Computed values

- cuprostibite (Cu2Sb), under uniaxial strain of -1% in the [110] direction: DFT-r2SCAN density of states within about 0.2 eV of the Fermi level 0.272 states/eV per atom, energy relative to the unstrained cell 0.408 meV/atom, uniaxial stress, positive in tension -0.861 GPa
- HfN2Ru (P-6m2, no. 187): PW91 density of states within about 0.2 eV of the Fermi level 0.720 states/eV per atom
- ordered ZnTe0.5S0.5 (P4/mmm, no. 123): DFT-PBEsol density of states within about 0.2 eV of the Fermi level 0.310 states/eV per atom, mean Fermi velocity 5.602 10⁵ m/s
- B2ScTa (Pmn21, no. 31), +0.75% biaxial strain parallel to (010): DFT-PBEsol density of states within about 0.2 eV of the Fermi level 0.518 states/eV per atom, energy relative to the unstrained cell 1.880 meV/atom, mean in-plane stress, positive in tension 3.458 GPa
- CoGe2Ni2PtSi2 (Pm, no. 6): DFT-PBE density of states within about 0.2 eV of the Fermi level 0.298 states/eV per atom
- Au2CuInSn4 (P2/m): DFT (LDA) density of states within about 0.2 eV of the Fermi level 0.419 states/eV per atom
- CN3Ti4 (Cmmm, no. 65), +0.8% biaxial strain parallel to (010): DFT-PBE density of states within about 0.2 eV of the Fermi level 0.365 states/eV per atom
- MoP2 (Cmc21), +4.5% shear strain between [100] and [010]: rSCAN density of states within about 0.2 eV of the Fermi level 0.161 states/eV per atom, energy relative to the unstrained cell 11.83 meV/atom, shear stress 5.720 GPa
- NbO4Zr (P4/mmm, no. 123), under uniaxial strain of +3.6% in the [110] direction: DFT-PBE density of states within about 0.2 eV of the Fermi level 0.747 states/eV per atom, energy relative to the unstrained cell 18.24 meV/atom, uniaxial stress, positive in tension 15.04 GPa
- Ba2CuO5Tl (Tl-1201), +3% biaxial strain parallel to (001): DFT-PBE (remark: doubtful) density of states within about 0.2 eV of the Fermi level 0.742 states/eV per atom
- GeNiPtSi (Pm, no. 6): r²SCAN+rVV10 density of states within about 0.2 eV of the Fermi level 0.256 states/eV per atom
- AuCs2I6Tl (P4/mmm, no. 123), at 2 GPa: DFT-r2SCAN (remark: doubtful) density of states within about 0.2 eV of the Fermi level 0.228 states/eV per atom
- SSeTi, sheet: LDA+SOC density of states within about 0.2 eV of the Fermi level 0.289 states/eV per atom
- B7CCrV (Pm, no. 6), (001)-plane biaxial strain: +2.25%, cell clamped out of plane: DFT-PBE density of states within about 0.2 eV of the Fermi level 0.144 states/eV per atom
- CuO2 (Cmcm, no. 63), at 20 GPa: DFT (LDA) density of states within about 0.2 eV of the Fermi level 0.737 states/eV per atom
- CaTe3Zr (P63/mmc, no. 194): PW91 (remark: doubtful) density of states within about 0.2 eV of the Fermi level 0.461 states/eV per atom